Ru in P6₃/mmc, #194, N_i-O_i defect pair, 96-site cell, pair separation 4.14 Å, no common host neighbours, N with 6 and O with 4 Ru neighbours / r2SCAN / change in total relaxation volume on association of the two defects: -0.1 Å^3 / maximum displacement d_max of the host atoms: 0.39 Å / N Bader charge: -1.09 e / d_min(N-Ru): 1.98 Å / O Bader charge: -0.96 e / d_min(O-Ru): 1.88 Å